Simulation summary

## CrO2F2 (space group P2_1/c), CB electrons
HSE06 + spin-orbit coupling results
remark: The electrons are so heavy that they may hop rather than move in bands, which the calculation assumes
Seebeck coefficient at 600 K (doping 1e+18 per cm³): -838 μV/K
Seebeck coefficient at 600 K (doping 1e+19 per cm³): -640 μV/K
Seebeck coefficient at 600 K (doping 1e+20 per cm³): -441 μV/K
Seebeck coefficient at 600 K (doping 1e+21 per cm³): -243 μV/K

## Hg4Te3S (space group P-4m2), CB electrons
r²SCAN + spin-orbit coupling results
remark: The undoped crystal's own electrons and holes change the coefficient by 10 μV/K or more up to 10¹⁸ per cm³ at 300 K, up to 10¹⁹ at 600 K and up to 10¹⁹ at 900 K, and the second set's often at heavier doping and lower temperature too. Those values hang on the gap, and on giving electrons and holes the same relaxation time. r2SCAN usually makes a gap too narrow. HSE06 gives these bands a gap of 0.02 eV
Seebeck coefficient at 600 K (doping 1e+18 per cm³): -64 μV/K
Seebeck coefficient at 600 K (doping 1e+19 per cm³): -94 μV/K
Seebeck coefficient at 600 K (doping 1e+20 per cm³): -52 μV/K

## Ag3PSe4 (space group I-42m), CB electrons
r²SCAN + spin-orbit coupling results
remark: The undoped crystal's own electrons and holes change the coefficient by 10 μV/K or more up to 10¹⁸ per cm³ at 900 K, and the second set's often at heavier doping and lower temperature too. Those values hang on the gap, and on giving electrons and holes the same relaxation time. r2SCAN usually makes a gap too narrow. HSE06 gives these bands a gap of 1.29 eV
Seebeck coefficient at 600 K (doping 1e+18 per cm³): -319 μV/K
Seebeck coefficient at 600 K (doping 1e+19 per cm³): -147 μV/K
Seebeck coefficient at 600 K (doping 1e+20 per cm³): -63 μV/K

## KF (space group Fm-3m), p-type transport
HSE06 + spin-orbit coupling results
remark: The holes are so heavy that they may hop rather than move in bands, which the calculation assumes
Seebeck coefficient at 600 K (doping 1e+18 per cm³): 971 μV/K
Seebeck coefficient at 600 K (doping 1e+19 per cm³): 773 μV/K
Seebeck coefficient at 600 K (doping 1e+20 per cm³): 574 μV/K
Seebeck coefficient at 600 K (doping 1e+21 per cm³): 377 μV/K